First-principles data

Task: estimate the DFT-r2SCAN result for PrKTe2 [R-3m, no. 166].
Answer: density of states within about 0.2 eV of the Fermi level 1.038 states/eV per atom, mean Fermi velocity 0.802 10⁵ m/s, spin polarisation near the Fermi level 99.98 % and largest spin moment on one atom 2.168 μB

Task: estimate the DFT-HSE06 result for NbSiC2(100) [Pmn21, no. 31] (t_film = 9.5 Å).
Answer: density of states within about 0.2 eV of the Fermi level 0.183 states/eV per atom

Task: estimate the DFT-HSE06 result for SnFeMn2(110) [F-43m, no. 216] (t_film = 8.4 Å).
Answer: density of states within about 0.2 eV of the Fermi level 0.189 states/eV per atom, spin polarisation near the Fermi level 25.83 % and largest spin moment on one atom 4.296 μB

Task: estimate the r2SCAN+SOC result for AuNb8(100) [I4/mmm, no. 139] (t_film = 4.8 Å).
Answer: density of states within about 0.2 eV of the Fermi level 0.814 states/eV per atom

Q: What does DFT-r2SCAN give for MoMn2Al [P4/mmm] (remark: doubtful)?
A: The density of states within about 0.2 eV of the Fermi level is 0.594 states/eV per atom, the mean Fermi velocity is 3.317 10⁵ m/s, the spin polarisation near the Fermi level is 40.35 %, the shear modulus (Hill average) is 59.18 GPa, the Young's modulus (Hill average) is 152.4 GPa and the elastic constant C11 is 156.7 GPa.

Q: What does DFT-PBEsol give for the (10-10) surface of TiCu3Al2 [P63/mmc] (3.5 Å film)?
A: The density of states within about 0.2 eV of the Fermi level is 0.804 states/eV per atom.

Task: estimate the rVV10 result for a sheet of ZrVSnSe6 [Cm] (1 layer).
Answer: density of states within about 0.2 eV of the Fermi level 0.486 states/eV per atom and largest spin moment on one atom 1.171 μB

Task: estimate the DFT-PBEsol result for the (100) surface of CoPtCu [I4mm] (10.6 Å film).
Answer: density of states within about 0.2 eV of the Fermi level 1.110 states/eV per atom, spin polarisation near the Fermi level -63.31 % and largest spin moment on one atom 1.954 μB

Task: estimate the DFT-HSE06 result for CoLaGeN(100) [P4/nmm, no. 129] (t_film = 7.6 Å).
Answer: density of states within about 0.2 eV of the Fermi level 0.240 states/eV per atom

Task: estimate the rMS-RPBEl result for Pd8Fe2Cr(100) [C2/m, no. 12] (t_film = 13.2 Å) (remark: not the ground state).
Answer: density of states within about 0.2 eV of the Fermi level 0.846 states/eV per atom, spin polarisation near the Fermi level -4.45 % and largest spin moment on one atom 3.469 μB

Q: What does DFT-HSE06 give for InZr2(11-20) [P63/mmc, no. 194] (t_film = 10.0 Å)?
A: The density of states within about 0.2 eV of the Fermi level is 0.845 states/eV per atom.

Q: What does DFT-r2SCAN give for the (0001) surface of MnIr2Al4 [R-3m] (13.4 Å film)?
A: The density of states within about 0.2 eV of the Fermi level is 0.383 states/eV per atom, the spin polarisation near the Fermi level is -46.24 % and the largest spin moment on one atom is 3.547 μB.